DFT results

Crystal, Space group, Case, Functional, Result
Ba2Si, Pnma, -, r2SCAN meta-GGA, dω_max/dP 10.4 cm-1/GPa; Grüneisen constant of the highest-frequency vibration 1.16; γ_min for phonon modes with ω ≥ 50 cm-1 -0.3; elastic bulk modulus 24 GPa
La4N2Te2S, C2/m, -, r2SCAN+rVV10, lattice vibrational free energy at 50 K 34 meV atom⁻¹; lattice vibrational free energy at 100 K 29 meV atom⁻¹; lattice vibrational free energy at 200 K 9 meV atom⁻¹; lattice vibrational free energy at 298 K -23 meV atom⁻¹; lattice vibrational free energy at 600 K -160 meV atom⁻¹; lattice vibrational free energy at 1000 K -400 meV atom⁻¹
rock salt thulium monobismuthide, -, -, r2SCAN meta-GGA, λ 0.10; percentage of the electron-phonon coupling constant λ from the three lowest branches 25 %; superconducting Tc without 4f moments 0.00 K; superconducting critical temperature Tc in anisotropic theory with 4f magnetism ignored 0.00 K; electronic heat capacity coefficient renormalised by electron-phonon coupling 0.58 mJ/(K² mol of formula units); N(EF) for both spins 0.11 per eV per atom
Ba2CaB6O12, R-3, 300 K, r2SCAN meta-GGA, lattice thermal conductivity along the a axis within a single 100 nm grain 1.8 W/mK; lattice thermal conductivity along the b axis within a single 100 nm grain 1.8 W/mK; lattice thermal conductivity κL of an individual 100 nm crystallite along the c axis 1.2 W/mK
SnGeO4, I41md, -, r2SCAN meta-GGA, powder d_eff 0.09 pm/V; max. d_SHG (all polarizations parallel) 0.21 pm/V; Miller's rule coefficient Δ 0.003 pm/V
Ag2NiAlF7 weberite, -, -, r2SCAN+U, formation energy per atom -2.49 eV atom⁻¹
LiAl(PO4)(OH), P-1, -, r2SCAN meta-GGA, per-axis rms displacement of Li atoms from equilibrium at 298 K 0.115 Å; per-axis rms displacement of Al atoms from equilibrium at 298 K 0.061 Å; per-axis rms displacement of H atoms from equilibrium at 298 K 0.137 Å; per-axis rms displacement of P atoms from equilibrium at 298 K 0.056 Å; per-axis rms displacement of O atoms from equilibrium at 298 K 0.075 Å
AgPd2(PO4)2, Fddd, -, r2SCAN meta-GGA, "P rms displacement from equilibrium along a, ⟨u_a²⟩^(1/2), at 298 K 0.072 Å; rms displacement u_rms of P along [010] at T = 298 K 0.073 Å; rms vibrational amplitude of phosphorus in the c direction at 298 K 0.063 Å; O rms displacement from equilibrium along a, ⟨u_a²⟩^(1/2), at 298 K 0.100 Å; rms displacement u_rms of O along [010] at T = 298 K 0.091 Å; rms vibrational amplitude of oxygen in the c direction at 298 K 0.092 Å"